{"compound": "hydroxylated α-cristobalite SiO2(101) (single silanols, 4.9 OH/nm²)", "system": "band of the twist of CH2 bonded to two C (mixed with the bend of CH bonded to two C and Ir; the lower in wavenumber of 2 such; one mode per cell) at the reacting site after the step O-H* + Ir(MeCp)(chd) → O-Ir(chd)* + MeCpH (chd = 1,3-cyclohexadiene), 1.6 nm² cell", "method": "GGA-PBEsol", "remark": "not checked against measurements; the product may have lower forms; rough, from few k-points", "infrared intensity (per cell, summed over both in-plane directions) [km/mol]": 24}
{"compound": "amorphous ternary oxide containing indium and gallium in a mole ratio of 3 to 1", "system": "O atom (bonded to 1 In and 2 Ga; 2.75 Å from the defect) at interstitial H (charge -1; as H on metal; nearest metals In at 1.8 Å, In at 2.3 Å, Ga at 2.4 Å, Ga at 2.6 Å and Ga at 2.9 Å)", "method": "HSE06 on r2SCAN geometries", "remark": "such values missed their lab check; a learned potential made the glass; it may ionize in a larger cell; usually not the lowest form at this charge", "quadrupole coupling C_Q of ¹⁷O [MHz]": 5.12}
{"compound": "amorphous ternary oxide containing gallium and zinc in a mole ratio of 2 to 1", "system": "H atom (neighbours Ga at 1.68 Å (which has 3 O), Ga at 1.73 Å (3 O); nearest O at 2.69 and 2.82 Å) at an O vacancy holding one H (charge +1; as H on metal; the missing O was bonded to 3 Ga; nearest metals Ga at 1.6 Å, Ga at 2.2 Å, Ga at 2.7 Å, Zn at 3.2 Å and Ga at 3.5 Å)", "method": "LAK on r2SCAN geometries", "remark": "such values missed their lab check, which had only other elements; a learned potential made the glass", "quadrupole coupling C_Q of ²H [MHz]": 0.064, "field-gradient asymmetry η": 0.57}
{"compound": "amorphous ternary oxide containing indium and zinc in a mole ratio of 1 to 2", "system": "Zn atom (bonded to 4 O; 2.87 Å from the defect) at an O vacancy (charge 0; the missing O was bonded to 3 Zn; nearest metals Zn at 1.5 Å, Zn at 1.7 Å, Zn at 1.7 Å, Zn at 2.9 Å and Zn at 3.2 Å)", "method": "r²SCAN", "remark": "not checked against measurements; a learned potential made the glass; with the core hole its sign may differ", "initial-state Zn 1s binding-energy shift (relative to its element's mean in the defect-free film) [eV]": -0.04, "initial-state Zn 1s binding-energy shift (relative to the same atom without the defect) [eV]": 0.14}
{"compound": "ZnInGaO4", "space_group": "R3m", "system": "V on Zn's site, ordered model, charge +3, no free-carrier scattering, 1e20 defects/cm³", "method": "HSE06 (partly with r2SCAN force constants) + T-matrix and Boltzmann transport", "remark": "the same calculation in r2SCAN missed its lab check on dopants that give free carriers; the defect's scattering is probably a little low; the real, disordered material conducts heat much less well", "mean phonon-defect scattering rate (0.5 THz) [ns⁻¹]": 0.070, "mean phonon-defect scattering rate (1 THz) [ns⁻¹]": 1.6}
{"compound": "monoclinic HfO2", "space_group": "P21/c", "system": "S on O's site next to Sr on Hf's site, charge +1, spin 1/2, on the O site with 3 Hf at a mean 2.08 Å, about C1 symmetry, nucleus: O with 3 Hf at 2.04 to 2.13 Å, 2.55 Å from the atom with the most spin", "method": "r2SCAN on HSE06 geometries", "remark": "this charge is never the stable one", "quadrupole coupling eQVzz/h of ¹⁷O [MHz]": 0.87, "net spin on the atom (in its Voronoi cell) [electrons]": 0.060}
{"compound": "reaction of Al(C2H5)3 with PH3 to form Al(C2H5)2(PH2) and C2H6 in the gas phase", "method": "transition-state theory with Eckart tunneling on PW6B95-D3(BJ)//ωB97X-D3(BJ)", "remark": "the same calculation in ωB97M-V missed its lab check on rates", "log10 of the rate constant in cm³ molecule⁻¹ s⁻¹ (100 °C, high-pressure limit)": -23.0, "log10 of the rate constant in cm³ molecule⁻¹ s⁻¹ (200 °C, high-pressure limit)": -21.1, "log10 of the rate constant in cm³ molecule⁻¹ s⁻¹ (300 °C, high-pressure limit)": -19.8, "log10 of the rate constant in cm³ molecule⁻¹ s⁻¹ (400 °C, high-pressure limit)": -18.8}
{"compound": "the reaction cyclo[C(CH3)(SiH)CHCHCHCH]* → (MeCp)* + SiH* on Si-terminated HfSi(210) (axes b < c < a)", "method": "harmonic transition-state theory on RPBE//rev-vdW-DF2", "log10 of the forward rate constant in s⁻¹ (200 °C)": 7.2, "log10 of the forward rate constant in s⁻¹ (300 °C)": 8.3, "log10 of the forward rate constant in s⁻¹ (400 °C)": 9.0, "log10 of the backward rate constant in s⁻¹ (300 °C, per site at unit coverages)": 4.4}
{"compound": "diffusion of the Ti self-interstitial along the coincidence interface of C54 TiSi2(001) with N-terminated wurtzite AlN(000-1)", "system": "matched at 4:9 surface cells, rotated by 0.1°, AlN strained by 2.5% and 1.9%, with a the shortest axis and c the longest", "method": "GGA-PBEsol", "remark": "the same calculation in r2SCAN missed its lab check; an idealized interface; the defect's lowest form includes an antisite, and might come apart", "migration barrier (along [110]) [eV]": 1.24, "migration barrier (in the plane, perpendicular to [110]) [eV]": 1.24}
{"compound": "LaF3 (0001)", "system": "ligand transfer F* + Al(NMe2)3 → NMe2* + AlF(NMe2)2, which hands NMe2 to a top La atom (originally bonded to 9 F), 1.33 nm² cell", "method": "RPBE//r2SCAN+rVV10", "remark": "r2SCAN+rVV10 missed its lab check on barriers; a lower path may exist; no saddle was found; the barrier may be largely the molecule's release from another site", "activation barrier (from the adsorbed state) [eV]": 1.06, "overall barrier (largest rise from any state to a later one, desorption included) [eV]": 1.39}
{"compound": "ScAl", "space_group": "Pm-3m", "system": "Si on Sc's site, rich limits set by the pure elements or spontaneous vacancies, ignoring other compounds", "method": "RPBE on r2SCAN geometries", "remark": "not checked against measurements; may not be converged with the cell's size", "solution energy (Sc-rich, Si from bulk Si) [eV]": 1.29, "solution energy (Al-rich, Si from bulk Si) [eV]": 0.42}
{"compound": "the reaction O2* → 2 O* on Ir(111) precovered with 7.8 CO per nm²", "system": "1.03 nm² cell", "method": "harmonic transition-state theory on rev-vdW-DF2", "remark": "this method missed its lab check on clean surfaces' barriers", "log10 of the forward rate constant in s⁻¹ (200 °C)": 11.5, "log10 of the forward rate constant in s⁻¹ (300 °C)": 11.8, "log10 of the forward rate constant in s⁻¹ (400 °C)": 12.0, "log10 of the backward rate constant in s⁻¹ (300 °C, per site at unit coverages)": -7.0}